Relaxed structures from a DFT study of Zn on Si's site in SiGe (F-43m)

They can include metastable forms and reference structures, such as a clean host or a free molecule. Learned potentials proposed many of the starting structures, and made any amorphous part.

A periodic cell (Ge108Si107Zn, charge -2), relaxed in HSE06:
216
Lattice="-0.0001 0 -16.6403 16.6402 0 0.0001 0 -16.6402 0" pbc="T T T"
Si 1.349 -15.256 -15.256
Si 6.923 -15.263 -15.263
Si 12.485 -15.253 -15.253
Si 4.151 -12.491 -15.263
Si 9.706 -12.482 -15.254
Si 15.253 -12.485 -15.253
Si 1.387 -9.707 -15.256
Si 6.932 -9.708 -15.254
Si 12.482 -9.706 -15.254
Si 4.161 -6.929 -15.253
Si 9.708 -6.932 -15.254
Si 15.263 -6.923 -15.263
Si 1.425 -4.158 -15.256
Si 6.929 -4.161 -15.252
Si 12.491 -4.151 -15.263
Si 4.158 -1.425 -15.256
Si 9.707 -1.387 -15.256
Si 15.256 -1.349 -15.256
Ge 0.01 -13.856 -13.856
Ge 5.542 -13.872 -13.871
Ge 11.094 -13.869 -13.868
Ge 2.774 -11.096 -13.869
Ge 8.319 -11.095 -13.867
Ge 13.869 -11.094 -13.868
Ge 0 -8.318 -13.869
Ge 5.545 -8.32 -13.868
Ge 11.095 -8.319 -13.867
Ge 2.763 -5.558 -13.856
Ge 8.32 -5.545 -13.868
Ge 13.872 -5.542 -13.871
Ge 0.004 -2.77 -13.892
Ge 5.558 -2.763 -13.856
Ge 11.096 -2.774 -13.869
Ge 2.77 -0.004 -13.892
Ge 8.318 0 -13.869
Ge 13.856 -0.01 -13.856
Si 4.151 -15.263 -12.491
Si 9.706 -15.254 -12.482
Si 15.253 -15.253 -12.484
Si 1.384 -12.471 -12.47
Si 6.93 -12.484 -12.484
Si 12.482 -12.482 -12.481
Si 4.16 -9.708 -12.482
Si 9.707 -9.707 -12.481
Si 15.254 -9.706 -12.482
Si 1.39 -6.943 -12.47
Si 6.932 -6.932 -12.481
Si 12.484 -6.93 -12.484
Si 4.161 -4.161 -12.484
Si 9.708 -4.16 -12.482
Si 15.263 -4.151 -12.491
Si 1.387 -1.387 -12.493
Si 6.943 -1.39 -12.47
Si 12.471 -1.384 -12.47
Ge 2.774 -13.869 -11.096
Ge 8.319 -13.868 -11.095
Ge 13.869 -13.869 -11.094
Ge 0 -11.088 -11.088
Ge 5.546 -11.095 -11.095
Ge 11.094 -11.094 -11.094
Ge 2.774 -8.326 -11.088
Ge 8.32 -8.32 -11.094
Ge 13.868 -8.319 -11.095
Ge 0 -5.545 -11.096
Ge 5.545 -5.545 -11.094
Ge 11.095 -5.546 -11.095
Ge 2.772 -2.772 -11.099
Ge 8.326 -2.774 -11.088
Ge 13.869 -2.774 -11.096
Ge 0.002 -0.002 -11.099
Ge 5.545 0 -11.096
Ge 11.088 0 -11.088
Si 1.387 -15.256 -9.707
Si 6.932 -15.254 -9.708
Si 12.482 -15.254 -9.705
Si 4.16 -12.482 -9.708
Si 9.707 -12.482 -9.707
Si 15.254 -12.482 -9.705
Si 1.387 -9.707 -9.707
Si 6.932 -9.707 -9.707
Si 12.482 -9.707 -9.707
Si 4.16 -6.932 -9.705
Si 9.707 -6.932 -9.707
Si 15.254 -6.932 -9.708
Si 1.387 -4.158 -9.707
Si 6.932 -4.16 -9.705
Si 12.482 -4.16 -9.708
Si 4.158 -1.387 -9.707
Si 9.707 -1.387 -9.707
Si 15.256 -1.387 -9.707
Ge 0 -13.869 -8.317
Ge 5.545 -13.869 -8.319
Ge 11.095 -13.868 -8.318
Ge 2.774 -11.088 -8.325
Ge 8.32 -11.094 -8.319
Ge 13.868 -11.095 -8.318
Ge 0 -8.326 -8.325
Ge 5.546 -8.319 -8.318
Ge 11.094 -8.32 -8.319
Ge 2.774 -5.545 -8.317
Ge 8.319 -5.546 -8.318
Ge 13.869 -5.545 -8.319
Ge 0.002 -2.772 -8.315
Ge 5.545 -2.774 -8.317
Ge 11.088 -2.774 -8.325
Ge 2.772 -0.002 -8.315
Ge 8.326 0 -8.325
Ge 13.869 0 -8.317
Si 4.161 -15.253 -6.929
Si 9.708 -15.254 -6.931
Si 15.263 -15.263 -6.922
Si 1.39 -12.471 -6.943
Si 6.932 -12.482 -6.932
Si 12.484 -12.484 -6.93
Si 4.16 -9.706 -6.932
Si 9.707 -9.707 -6.932
Si 15.254 -9.708 -6.931
Si 1.384 -6.943 -6.943
Si 6.93 -6.93 -6.93
Si 12.482 -6.932 -6.932
Si 4.151 -4.151 -6.922
Si 9.706 -4.16 -6.931
Si 15.253 -4.161 -6.929
Si 1.387 -1.387 -6.92
Si 6.943 -1.384 -6.943
Si 12.471 -1.39 -6.943
Ge 2.763 -13.856 -5.558
Ge 0.01 -5.558 -5.557
Ge 13.856 -2.763 -5.558
Ge 5.558 -0.01 -5.557
Ge 8.32 -13.869 -5.545
Ge 13.872 -13.871 -5.542
Ge 0 -11.096 -5.544
Ge 5.545 -11.094 -5.545
Ge 11.095 -11.095 -5.546
Ge 2.774 -8.317 -5.544
Ge 8.319 -8.319 -5.546
Ge 13.869 -8.32 -5.545
Ge 5.542 -5.542 -5.542
Ge 11.094 -5.545 -5.545
Ge 2.769 -2.769 -5.522
Ge 8.318 -2.774 -5.544
Ge 0.004 -0.004 -5.521
Ge 11.097 0 -5.544
Si 1.425 -15.256 -4.157
Si 6.929 -15.253 -4.161
Si 12.491 -15.263 -4.15
Si 4.161 -12.485 -4.161
Si 9.708 -12.482 -4.159
Si 15.263 -12.491 -4.15
Si 1.387 -9.707 -4.158
Si 6.932 -9.706 -4.159
Si 12.482 -9.708 -4.159
Si 4.151 -6.923 -4.15
Si 9.706 -6.932 -4.159
Si 15.253 -6.929 -4.161
Si 1.349 -4.158 -4.157
Si 6.923 -4.151 -4.15
Si 12.485 -4.161 -4.161
Si 9.707 -1.387 -4.158
Si 15.256 -1.425 -4.157
Si 4.158 -1.349 -4.157
Ge 0.004 -13.892 -2.769
Ge 5.558 -13.856 -2.763
Ge 11.097 -13.869 -2.773
Ge 2.772 -11.099 -2.771
Ge 8.326 -11.088 -2.773
Ge 13.869 -11.096 -2.773
Ge 0.002 -8.315 -2.771
Ge 5.545 -8.318 -2.773
Ge 11.088 -8.326 -2.773
Ge 13.856 -5.558 -2.763
Ge 2.77 -5.522 -2.769
Ge 8.318 -5.545 -2.773
Ge 0.007 -2.766 -2.766
Ge 5.522 -2.77 -2.769
Ge 11.099 -2.772 -2.771
Ge 2.767 -0.007 -2.766
Ge 8.315 -0.002 -2.771
Ge 13.892 -0.004 -2.769
Si 4.158 -15.256 -1.425
Si 9.707 -15.256 -1.386
Si 1.387 -12.493 -1.386
Si 6.943 -12.471 -1.39
Si 12.471 -12.471 -1.383
Si 4.158 -9.707 -1.386
Si 9.707 -9.707 -1.386
Si 15.256 -9.707 -1.386
Si 1.387 -6.921 -1.386
Si 6.943 -6.943 -1.383
Si 12.471 -6.943 -1.389
Si 9.707 -4.158 -1.386
Si 15.256 -4.158 -1.425
Zn 1.387 -1.386 -1.387
Si 6.921 -1.387 -1.386
Si 12.493 -1.387 -1.386
Si 15.256 -15.256 -1.348
Si 4.158 -4.158 -1.348
Ge 2.769 -13.892 -0.004
Ge 8.318 -13.869 0.001
Ge 13.856 -13.856 -0.01
Ge 0.002 -11.099 -0.002
Ge 5.545 -11.096 0.001
Ge 11.088 -11.088 0
Ge 2.772 -8.315 -0.002
Ge 8.326 -8.326 0
Ge 13.869 -8.317 0.001
Ge 5.558 -5.558 -0.01
Ge 0.004 -5.522 -0.004
Ge 11.097 -5.545 0.001
Ge 2.766 -2.766 -0.007
Ge 8.315 -2.772 -0.001
Ge 13.892 -2.769 -0.004
Ge 0.007 -0.007 -0.007
Ge 5.522 -0.004 -0.004
Ge 11.099 -0.002 -0.002

A periodic cell (Ge108Si107Zn, charge -1, net moment 1 μB), relaxed in HSE06:
216
Lattice="-0.0001 0 -16.6403 16.6402 0 0.0001 0 -16.6402 0" pbc="T T T"
Ge 13.868 -8.322 -16.637
Ge 0.012 -5.542 -16.626
Ge 11.091 -5.546 -16.637
Ge 13.871 -2.761 -16.626
Si 1.345 -15.272 -15.272
Si 6.915 -15.267 -15.267
Si 12.479 -15.251 -15.251
Si 4.146 -12.498 -15.267
Si 9.7 -12.484 -15.255
Si 15.25 -12.481 -15.252
Si 1.385 -9.709 -15.255
Si 6.929 -9.713 -15.255
Si 12.478 -9.708 -15.252
Si 4.163 -6.934 -15.251
Si 9.706 -6.936 -15.252
Si 15.256 -6.933 -15.254
Si 6.932 -4.164 -15.252
Si 12.48 -4.157 -15.254
Si 4.142 -1.428 -15.271
Si 9.704 -1.388 -15.255
Si 1.419 -4.174 -15.236
Si 15.239 -1.354 -15.236
Ge 0.002 -13.866 -13.867
Ge 5.538 -13.875 -13.875
Ge 11.088 -13.868 -13.868
Ge 2.771 -11.102 -13.873
Ge 8.316 -11.097 -13.868
Ge 13.866 -11.093 -13.866
Ge 0 -8.322 -13.865
Ge 5.546 -8.325 -13.868
Ge 11.094 -8.32 -13.865
Ge 8.32 -5.547 -13.866
Ge 13.869 -5.545 -13.867
Ge 0.001 -2.772 -13.885
Ge 5.547 -2.771 -13.866
Ge 11.091 -2.773 -13.865
Ge 2.761 -0.013 -13.898
Ge 8.312 -0.002 -13.873
Ge 2.769 -5.568 -13.847
Ge 13.845 -0.004 -13.846
Si 4.146 -15.267 -12.498
Si 9.7 -15.255 -12.484
Si 15.249 -15.252 -12.481
Si 1.382 -12.478 -12.478
Si 6.927 -12.486 -12.486
Si 12.478 -12.481 -12.481
Si 4.158 -9.713 -12.484
Si 9.705 -9.708 -12.481
Si 15.252 -9.706 -12.479
Si 1.388 -6.948 -12.467
Si 6.932 -6.936 -12.481
Si 12.482 -6.931 -12.48
Si 4.162 -4.164 -12.481
Si 9.707 -4.161 -12.479
Si 15.26 -4.154 -12.487
Si 1.384 -1.389 -12.49
Si 6.936 -1.391 -12.478
Si 12.465 -1.385 -12.467
Ge 2.772 -13.872 -11.102
Ge 8.316 -13.868 -11.097
Ge 13.866 -13.865 -11.093
Ge -0.001 -11.09 -11.091
Ge 5.546 -11.097 -11.097
Ge 11.093 -11.093 -11.094
Ge 2.775 -8.329 -11.089
Ge 8.32 -8.32 -11.094
Ge 13.868 -8.317 -11.091
Ge 0 -5.546 -11.095
Ge 5.548 -5.547 -11.093
Ge 11.096 -5.546 -11.091
Ge 2.772 -2.773 -11.099
Ge 8.323 -2.774 -11.091
Ge 13.868 -2.773 -11.095
Ge 0 -0.001 -11.099
Ge 5.541 -0.001 -11.102
Ge 11.084 0.002 -11.089
Si 1.385 -15.255 -9.71
Si 6.929 -15.255 -9.713
Si 12.478 -15.252 -9.708
Si 4.158 -12.484 -9.713
Si 9.705 -12.481 -9.709
Si 15.252 -12.478 -9.706
Si 1.387 -9.706 -9.706
Si 6.932 -9.708 -9.709
Si 12.481 -9.705 -9.706
Si 4.162 -6.936 -9.708
Si 9.708 -6.932 -9.706
Si 15.256 -6.929 -9.704
Si 1.388 -4.159 -9.709
Si 6.935 -4.161 -9.706
Si 12.484 -4.158 -9.704
Si 4.159 -1.388 -9.71
Si 9.707 -1.386 -9.706
Si 15.254 -1.385 -9.709
Ge 13.867 -16.637 -8.322
Ge 0 -13.865 -8.323
Ge 5.546 -13.868 -8.325
Ge 11.094 -13.865 -8.32
Ge 2.775 -11.089 -8.33
Ge 8.32 -11.093 -8.321
Ge 13.868 -11.091 -8.318
Ge 0 -8.319 -8.32
Ge 5.549 -8.32 -8.32
Ge 11.095 -8.318 -8.318
Ge 2.776 -5.546 -8.322
Ge 8.322 -5.546 -8.318
Ge 13.871 -5.543 -8.315
Ge 0.004 -2.769 -8.321
Ge 5.549 -2.773 -8.323
Ge 11.094 -2.773 -8.32
Ge 2.775 0.001 -8.321
Ge 8.325 0.002 -8.33
Si 4.163 -15.251 -6.935
Si 9.705 -15.252 -6.936
Si 15.256 -15.253 -6.933
Si 1.388 -12.466 -6.948
Si 6.932 -12.481 -6.936
Si 12.482 -12.479 -6.932
Si 4.162 -9.708 -6.936
Si 9.708 -9.705 -6.933
Si 15.256 -9.704 -6.93
Si 1.393 -6.936 -6.936
Si 6.934 -6.931 -6.932
Si 12.484 -6.929 -6.93
Si 4.16 -4.157 -6.933
Si 9.709 -4.158 -6.93
Si 15.261 -4.152 -6.927
Si 1.389 -1.384 -6.93
Si 6.947 -1.385 -6.948
Si 12.478 -1.38 -6.936
Ge 2.769 -13.846 -5.568
Ge 5.567 -0.004 -5.568
Ge 0.012 -16.626 -5.543
Ge 11.091 -16.637 -5.546
Ge 8.32 -13.865 -5.548
Ge 13.869 -13.866 -5.545
Ge 0 -11.095 -5.546
Ge 5.548 -11.093 -5.548
Ge 11.096 -11.091 -5.546
Ge 2.776 -8.322 -5.546
Ge 8.322 -8.317 -5.546
Ge 13.871 -8.314 -5.543
Ge 0.009 -5.547 -5.547
Ge 5.547 -5.545 -5.545
Ge 11.099 -5.543 -5.543
Ge 2.788 -2.761 -5.543
Ge 8.318 -2.773 -5.546
Ge 13.866 -2.764 -5.547
Si 6.932 -15.252 -4.164
Si 12.48 -15.253 -4.158
Si 1.419 -15.236 -4.175
Si 4.162 -12.481 -4.164
Si 9.707 -12.478 -4.162
Si 15.26 -12.487 -4.154
Si 1.388 -9.708 -4.159
Si 6.935 -9.706 -4.161
Si 12.484 -9.704 -4.158
Si 4.16 -6.933 -4.158
Si 9.709 -6.929 -4.158
Si 15.261 -6.926 -4.153
Si 1.404 -4.155 -4.156
Si 6.927 -4.154 -4.154
Si 12.487 -4.152 -4.153
Si 4.177 -1.354 -4.175
Si 9.705 -1.385 -4.159
Si 15.258 -1.369 -4.156
Ge 13.871 -16.626 -2.762
Ge 0.001 -13.885 -2.772
Ge 5.547 -13.866 -2.771
Ge 11.091 -13.865 -2.773
Ge 2.772 -11.099 -2.773
Ge 8.323 -11.091 -2.774
Ge 13.868 -11.095 -2.774
Ge 0.004 -8.32 -2.769
Ge 5.549 -8.322 -2.773
Ge 11.094 -8.319 -2.773
Ge 2.788 -5.542 -2.761
Ge 8.318 -5.546 -2.774
Ge 13.867 -5.546 -2.765
Ge 5.529 -2.772 -2.772
Ge 11.093 -2.769 -2.769
Ge 16.603 -2.81 -2.811
Ge 2.757 -0.016 -2.82
Ge 8.315 -0.001 -2.773
Si 4.142 -15.272 -1.428
Si 9.704 -15.255 -1.388
Si 15.239 -15.236 -1.354
Si 1.384 -12.49 -1.389
Si 6.935 -12.478 -1.392
Si 12.466 -12.466 -1.385
Si 4.159 -9.709 -1.388
Si 9.708 -9.706 -1.386
Si 15.254 -9.708 -1.386
Si 1.389 -6.929 -1.384
Si 6.947 -6.948 -1.385
Si 12.478 -6.935 -1.381
Si 4.177 -4.174 -1.354
Si 9.705 -4.159 -1.386
Si 15.258 -4.155 -1.369
Si 6.924 -1.389 -1.389
Si 12.484 -1.384 -1.384
Zn 1.427 -1.346 -1.347
Ge 2.76 -13.898 -0.013
Ge 8.312 -13.872 -0.002
Ge 13.845 -13.846 -0.004
Ge 0 -11.099 -0.001
Ge 5.541 -11.102 -0.002
Ge 11.084 -11.089 0.001
Ge 2.775 -8.32 0.001
Ge 8.325 -8.329 0.001
Ge 5.567 -5.568 -0.004
Ge 2.757 -2.819 -0.016
Ge 8.315 -2.773 -0.001
Ge 5.515 -0.013 -0.013
Ge 11.093 0.001 0.001
Ge 16.594 -0.016 -0.016

A periodic cell (Ge108Si107Zn, net moment 2 μB), relaxed in HSE06:
216
Lattice="-0.0001 0 -16.6403 16.6402 0 0.0001 0 -16.6402 0" pbc="T T T"
Ge 16.622 -16.622 -16.621
Ge 11.09 -11.09 -16.638
Ge 8.324 -8.324 -16.638
Ge 2.791 -2.792 -16.622
Si 6.93 -15.257 -15.256
Si 12.481 -15.255 -15.254
Si 4.157 -12.484 -15.256
Si 9.706 -12.481 -15.254
Si 15.255 -12.481 -15.254
Si 1.387 -9.707 -15.254
Si 6.933 -9.708 -15.254
Si 12.481 -9.707 -15.254
Si 4.159 -6.933 -15.254
Si 9.707 -6.933 -15.254
Si 15.257 -6.93 -15.256
Si 6.933 -4.159 -15.254
Si 12.484 -4.157 -15.256
Si 4.163 -1.402 -15.251
Si 9.707 -1.387 -15.254
Si 1.372 -15.25 -15.25
Si 1.401 -4.164 -15.25
Si 15.25 -1.372 -15.25
Ge 0.001 -13.856 -13.855
Ge 5.544 -13.87 -13.869
Ge 11.093 -13.867 -13.866
Ge 2.773 -11.094 -13.868
Ge 8.319 -11.095 -13.867
Ge 13.867 -11.093 -13.866
Ge 0 -8.32 -13.868
Ge 5.547 -8.321 -13.866
Ge 11.095 -8.319 -13.867
Ge 2.773 -5.558 -13.855
Ge 8.321 -5.547 -13.866
Ge 13.87 -5.544 -13.869
Ge 0.003 -2.771 -13.875
Ge 5.558 -2.773 -13.856
Ge 11.094 -2.774 -13.868
Ge 2.771 -0.003 -13.876
Ge 8.319 0 -13.868
Ge 13.856 -0.001 -13.855
Si 4.157 -15.257 -12.484
Si 9.706 -15.254 -12.481
Si 15.255 -15.255 -12.481
Si 1.389 -12.473 -12.473
Si 6.932 -12.482 -12.482
Si 12.482 -12.482 -12.481
Si 4.16 -9.708 -12.481
Si 9.707 -9.707 -12.481
Si 15.254 -9.707 -12.481
Si 1.385 -6.941 -12.473
Si 6.932 -6.932 -12.481
Si 12.482 -6.932 -12.482
Si 4.159 -4.159 -12.481
Si 9.707 -4.16 -12.481
Si 15.257 -4.157 -12.483
Si 1.387 -1.387 -12.484
Si 6.941 -1.385 -12.473
Si 12.473 -1.389 -12.473
Ge 11.09 -16.639 -11.09
Ge 2.773 -13.868 -11.094
Ge 8.319 -13.867 -11.094
Ge 13.867 -13.867 -11.092
Ge 5.547 -11.095 -11.094
Ge 11.094 -11.094 -11.093
Ge 16.638 -11.09 -11.09
Ge 2.775 -8.324 -11.09
Ge 8.32 -8.32 -11.093
Ge 13.867 -8.319 -11.094
Ge 0 -5.546 -11.094
Ge 5.547 -5.547 -11.092
Ge 11.095 -5.547 -11.094
Ge 2.773 -2.773 -11.094
Ge 8.324 -2.776 -11.09
Ge 13.868 -2.774 -11.094
Ge 0.001 -0.001 -11.094
Ge 5.546 0 -11.094
Si 1.387 -15.254 -9.707
Si 6.933 -15.254 -9.707
Si 12.481 -15.254 -9.706
Si 4.16 -12.481 -9.707
Si 9.707 -12.482 -9.707
Si 15.254 -12.481 -9.706
Si 1.387 -9.707 -9.707
Si 6.933 -9.707 -9.707
Si 12.481 -9.707 -9.707
Si 4.16 -6.933 -9.706
Si 9.707 -6.933 -9.707
Si 15.254 -6.933 -9.707
Si 1.387 -4.16 -9.707
Si 6.933 -4.16 -9.706
Si 12.481 -4.16 -9.707
Si 4.16 -1.387 -9.707
Si 9.707 -1.387 -9.707
Si 15.254 -1.387 -9.707
Ge 0 -13.868 -8.319
Ge 5.547 -13.867 -8.321
Ge 11.095 -13.867 -8.319
Ge 2.775 -11.09 -8.323
Ge 8.32 -11.094 -8.32
Ge 13.867 -11.095 -8.319
Ge 5.547 -8.319 -8.319
Ge 11.094 -8.32 -8.32
Ge 16.638 -8.324 -8.323
Ge 2.773 -5.546 -8.319
Ge 8.319 -5.547 -8.319
Ge 13.867 -5.547 -8.321
Ge 0.001 -2.773 -8.319
Ge 5.546 -2.773 -8.319
Ge 11.09 -2.776 -8.324
Ge 2.773 -0.001 -8.319
Ge 8.324 0.002 -8.323
Ge 13.868 0 -8.319
Si 4.159 -15.255 -6.932
Si 9.707 -15.254 -6.932
Si 15.257 -15.257 -6.93
Si 1.385 -12.473 -6.94
Si 6.932 -12.482 -6.932
Si 12.482 -12.482 -6.932
Si 4.16 -9.707 -6.932
Si 9.707 -9.707 -6.932
Si 15.254 -9.708 -6.932
Si 1.389 -6.941 -6.94
Si 6.932 -6.932 -6.932
Si 12.482 -6.932 -6.932
Si 4.157 -4.157 -6.93
Si 9.706 -4.16 -6.932
Si 15.255 -4.159 -6.932
Si 1.387 -1.387 -6.929
Si 6.941 -1.389 -6.94
Si 12.473 -1.385 -6.941
Ge 2.773 -13.856 -5.558
Ge 0.001 -5.558 -5.558
Ge 13.856 -2.773 -5.558
Ge 5.558 -0.001 -5.558
Ge 8.321 -13.867 -5.547
Ge 13.87 -13.87 -5.544
Ge 0 -11.095 -5.545
Ge 5.547 -11.093 -5.547
Ge 11.095 -11.095 -5.546
Ge 2.773 -8.32 -5.545
Ge 8.319 -8.319 -5.546
Ge 13.867 -8.321 -5.547
Ge 5.544 -5.544 -5.544
Ge 11.093 -5.547 -5.547
Ge 2.771 -2.771 -5.538
Ge 8.32 -2.774 -5.545
Ge 0.003 -0.003 -5.538
Ge 11.094 0 -5.545
Si 1.402 -15.251 -4.163
Si 6.933 -15.255 -4.159
Si 12.484 -15.257 -4.157
Si 4.159 -12.481 -4.159
Si 9.708 -12.481 -4.159
Si 15.257 -12.484 -4.157
Si 1.387 -9.707 -4.159
Si 6.933 -9.707 -4.159
Si 12.481 -9.708 -4.159
Si 4.157 -6.93 -4.157
Si 9.707 -6.933 -4.159
Si 15.255 -6.933 -4.159
Si 1.372 -4.164 -4.163
Si 6.93 -4.157 -4.157
Si 12.481 -4.159 -4.159
Si 4.164 -1.372 -4.163
Si 9.707 -1.387 -4.159
Si 15.25 -1.402 -4.164
Ge 2.792 -16.622 -2.791
Ge 0.003 -13.876 -2.771
Ge 5.558 -13.856 -2.773
Ge 11.094 -13.868 -2.773
Ge 2.773 -11.094 -2.772
Ge 8.324 -11.09 -2.775
Ge 13.868 -11.095 -2.773
Ge 0.001 -8.32 -2.772
Ge 5.546 -8.32 -2.773
Ge 11.09 -8.324 -2.775
Ge 13.856 -5.558 -2.773
Ge 2.771 -5.538 -2.771
Ge 8.32 -5.546 -2.773
Ge 5.538 -2.771 -2.771
Ge 11.094 -2.773 -2.772
Ge 16.622 -2.791 -2.792
Ge 8.32 -0.001 -2.772
Ge 13.876 -0.003 -2.771
Si 4.164 -15.25 -1.401
Si 9.707 -15.254 -1.386
Si 15.251 -15.251 -1.372
Si 1.387 -12.484 -1.386
Si 6.941 -12.473 -1.384
Si 12.473 -12.473 -1.388
Si 4.16 -9.707 -1.386
Si 9.707 -9.707 -1.386
Si 15.254 -9.707 -1.386
Si 1.387 -6.93 -1.386
Si 6.941 -6.941 -1.388
Si 12.473 -6.941 -1.384
Si 4.164 -4.164 -1.372
Si 9.707 -4.16 -1.386
Si 15.251 -4.163 -1.401
Zn 1.387 -1.387 -1.387
Si 6.93 -1.387 -1.386
Si 12.484 -1.387 -1.386
Ge 2.771 -13.876 -0.002
Ge 8.32 -13.868 0
Ge 13.856 -13.856 0
Ge 0.001 -11.094 -0.001
Ge 5.546 -11.094 0
Ge 2.773 -8.32 -0.001
Ge 13.868 -8.32 0
Ge 5.558 -5.558 0
Ge 0.003 -5.538 -0.002
Ge 11.095 -5.546 0
Ge 8.32 -2.773 -0.001
Ge 13.876 -2.771 -0.002
Ge 5.538 -0.003 -0.002
Ge 11.094 -0.001 -0.001
